[SevenNet-0 (machine-learned potential)] CaAu2AlS4 [I-42m, No. 121]: enthalpy of formation = -0.84 eV per atom
[r2SCAN-L] thortveitite-type indium disilicate: enthalpy of formation = -2.40 eV per atom
[GGA-PBEsol] Mg3Zn4S5Se2 [R3m, No. 160]: enthalpy of formation = -0.99 eV per atom
[r2SCAN meta-GGA] Fe9SnSi2 [Immm] (remark: doubtful): enthalpy of formation = -0.07 eV per atom
[DFT-LDA] ordered Sn0.75Si0.25 [Pmma, No. 51]: enthalpy of formation = 0.10 eV per atom
[SevenNet-0 (machine-learned potential)] TiNiIrSn [I-4m2, No. 119]: enthalpy of formation = -0.53 eV per atom
[r2SCAN meta-GGA] Nb2CuGe [P4/mmm, No. 123]: enthalpy of formation = -0.18 eV per atom
[r2SCAN+rVV10] GeTiO3 [P21/m]: enthalpy of formation = -2.43 eV per atom
[RPA@PBEsol] MnFe2Co [I4/mmm, No. 139] (remark: doubtful: it includes the strain energy of another functional's geometry): enthalpy of formation = 0.08 eV per atom
[MS1] KRbAl2O4 [I-4, No. 82]: enthalpy of formation = -2.69 eV per atom
[DFT-LDA] Cs3NaAu2AsP [Pm]: enthalpy of formation = -0.47 eV per atom
[r2SCAN meta-GGA] NiAuIn [Imma, No. 74]: enthalpy of formation = -0.16 eV per atom
[r2SCAN meta-GGA] TiSi5C6 [P3m1, No. 156]: enthalpy of formation = -0.30 eV per atom
[GGA-PBEsol] Co7Cu [Fm-3m, No. 225]: enthalpy of formation = 0.08 eV per atom
[TPSS] Pb2VO4 [I4/mmm, No. 139] (remark: doubtful: it includes the strain energy of another functional's geometry): enthalpy of formation = -1.68 eV per atom
[HSE06 hybrid DFT] Nb2AuB2 [Cmmm, No. 65] (remark: doubtful: it includes the strain energy of another functional's geometry): enthalpy of formation = -0.64 eV per atom
[GGA-PBEsol] Ti2Mo2Ru [I4/mmm]: enthalpy of formation = -0.43 eV per atom
[MS1] hexagonal molybdenum phosphide: enthalpy of formation = -0.55 eV per atom
[GGA-PBEsol] RuNiPt2 [Fm-3m]: enthalpy of formation = 0.26 eV per atom
[GGA-PBEsol] BeZn2CdS4 [P-42m, No. 111]: enthalpy of formation = -0.81 eV per atom
[GAM] TiMo3B4 [Pmm2, No. 25]: enthalpy of formation = -0.90 eV per atom
[PET-OMat-S (machine-learned potential)] SbBPAs [Pmm2, No. 25]: enthalpy of formation = 0.09 eV per atom
[r2SCAN+rVV10] TiSn2SSe5 [P3m1, No. 156]: enthalpy of formation = -0.73 eV per atom
[DFT-LDA] CdGa4P4S [R3m, No. 160] (remark: doubtful: it includes the strain energy of another functional's geometry): enthalpy of formation = -0.45 eV per atom
[GGA-PBEsol] KNaTl2Cl4 [P2/m]: enthalpy of formation = -1.43 eV per atom
[MACE-MPA-0 (machine-learned potential)] LiIrSSe [R3m, No. 160]: enthalpy of formation = -0.49 eV per atom
[HSE06 hybrid DFT] BaZn2PtAu [I4mm, No. 107]: enthalpy of formation = -0.60 eV per atom
[PET-MAD-S 1.6 (machine-learned potential)] Sr2Sc [R-3m]: enthalpy of formation = 0.36 eV per atom
[SOGGA] ScTiRe4 [F-43m, No. 216]: enthalpy of formation = -0.19 eV per atom
[DFT-LDA] rutile (titanium dioxide): enthalpy of formation = -3.38 eV per atom [lab value: formation enthalpy = -945 kJ/mol, or -3.26 eV/atom (rutile, 298 K)]
[vdW-DF-cx] Na2ThSnS4 [P2/m] (remark: doubtful: it includes the strain energy of another functional's geometry): enthalpy of formation = -1.45 eV per atom
[MACE-MPA-0 (machine-learned potential)] Cs4Zn4As3P [Imm2]: enthalpy of formation = -0.43 eV per atom